formula & symmetry & method & result \\
\hline
natisite-type lithium vanadyl silicate & - & r²SCAN+U shifted to the HSE06 gap & refractive index at 589 nm (across c) 1.77; refractive index at 589 nm (along c) 1.90 \\
monoclinic Cu$_{4}$K$_{4}$OCl$_{10}$ & #15 & r²SCAN shifted to the HSE06 gap & refractive index at 589 nm (at 29° from c) 1.78; refractive index at 589 nm (along b) 1.79; refractive index at 589 nm (at 15° from a) 1.81 \\
orthorhombic Bi$_{3}$TlO$_{4}$I$_{2}$ & #38 & r²SCAN shifted to the HSE06 gap + spin-orbit coupling & refractive index at 589 nm (along a) 3.10; refractive index at 589 nm (along b) 3.07; refractive index at 589 nm (along c) 2.68 \\
La3FeAlS7 & P63 & r²SCAN shifted to the HSE06 gap & refractive index at 589 nm (across c) 2.43; refractive index at 589 nm (along c) 2.44 \\